Q: What does r²SCAN+rVV10 give for a single H atom with free-standing graphene containing one Stone-Wales defect (where it lands)?
A: The ω<sub>max</sub> of the guest (harmonic, fixed sheet) is 2807 1/cm, the 2nd largest harmonic wavenumber from the guest-only partial Hessian (sheet frozen) is 1095 1/cm and the 3rd largest harmonic wavenumber from the guest-only partial Hessian (sheet fixed) is 1063 1/cm.